Simulation summary

hybrid DFT (HSE06) run on MgZnSe2 (P-4m2), Zr on Zn's site, an ordered alloy (remark: less sure for a partly filled d or f shell; the host's gap may be too narrow) finished: transition level above valence band (+2/+1) = 1.55 eV, transition level below conduction band (+2/+1) = 1.40 eV, transition level above valence band (+1/0) = 2.63 eV, transition level below conduction band (+1/0) = 0.31 eV
r²SCAN+rVV10 run on bare β-Si3N4(0001), band of the symmetric N-C stretch of CH3 bonded to N (mixed with the rock of CH3 bonded to N; Si-N stretch of N bonded to two C and Si; one mode per cell) at the reacting site after the step SiMe3(NMe2) → SiMe3* + NMe2*, 1.5 nm² cell (remark: not checked against measurements; the product may have lower forms) finished: infrared intensity (per cell, field normal to the surface) = 37 km/mol